1. VTcB2 (Amm2): r2SCAN meta-GGA formation enthalpy -0.68 eV per atom
2. MgAu2Ga2Sn (P42/nnm): r2SCAN meta-GGA formation enthalpy -0.29 eV per atom
3. Ag2HfCl4F2 (Fmmm): r2SCAN meta-GGA formation enthalpy -1.91 eV per atom
4. NbBe4Si (P-6m2): r2SCAN meta-GGA formation enthalpy -0.12 eV per atom
5. Mg2CoPd5B2 (P4/mbm): r2SCAN meta-GGA formation enthalpy -0.35 eV per atom
6. Li13Co6RuO20 (Cm): r2SCAN+U formation enthalpy -1.68 eV per atom
7. RbCrH2S (Cmcm): r2SCAN meta-GGA formation enthalpy -0.62 eV per atom
8. HfCo3 (Pm-3m): DFT (PBE) formation enthalpy -0.20 eV per atom
9. ScNiIr (Imma): r2SCAN meta-GGA formation enthalpy -0.73 eV per atom
10. Pt2COCl4 (P-1): r2SCAN+D4 formation enthalpy -0.65 eV per atom
11. Ba3VTe4Br (I4/mcm): DFT (PBE) formation enthalpy -1.38 eV per atom
12. RbSrBi (F-43m): r2SCAN meta-GGA formation enthalpy -0.75 eV per atom